Simulation summary

At the HSE06 hybrid DFT level, a neutral antimony-on-arsenic antisite (site 4 of 5) in Al6As5Ga2Sb3 [Cm] (48-atom cell) shows a calculated largest spacing between adjacent energy levels near the Fermi level of 0.793 eV and a calculated energy gap between occupied and unoccupied states of 0.793 eV.

According to HSE06 hybrid DFT, MoSe6Te2W3 [Cm] has a calculated largest spacing between adjacent energy levels near the Fermi level of 1.130 eV and a calculated energy gap between occupied and unoccupied states of 1.130 eV.

According to r2SCAN+SOC, the barium lanthanum tantalum oxide Ba2LaTaO6 [R-3] has a calculated largest spacing between adjacent energy levels near the Fermi level of 4.168 eV and a calculated energy gap between occupied and unoccupied states of 4.168 eV.

According to HSE06 hybrid DFT, Cd7MgSe3Te5 [Cm] has a calculated largest spacing between adjacent energy levels near the Fermi level of 1.515 eV and a calculated energy gap between occupied and unoccupied states of 1.515 eV.